Y2Se3 (C2/m) was studied in G0W0 from r2SCAN (with r2SCAN's spin-orbit coupling added), where its calculated least direct gap by G0W0 with spin-orbit coupling equals 3.02 eV and its calculated excess of the least direct gap over the band gap by G0W0 with spin-orbit coupling equals 0.57 eV. Within G0W0 from r2SCAN (with r2SCAN's spin-orbit coupling added), K2PbSnBr2Cl4 (P1) is found to have a calculated least direct gap by G0W0 with spin-orbit coupling of 3.50 eV and a calculated excess of the least direct gap over the band gap by G0W0 with spin-orbit coupling of 0.00 eV. Na3(OH)Te (R3m) was studied in G0W0 from r2SCAN (with r2SCAN's spin-orbit coupling added), where its calculated least direct gap by G0W0 with spin-orbit coupling equals 4.19 eV and its calculated excess of the least direct gap over the band gap by G0W0 with spin-orbit coupling equals 0.00 eV. Within G0W0 from r2SCAN (with r2SCAN's spin-orbit coupling added), GaAsO4 (Pnma) is found to have a calculated least direct gap by G0W0 with spin-orbit coupling of 5.69 eV and a calculated excess of the least direct gap over the band gap by G0W0 with spin-orbit coupling of 0.15 eV.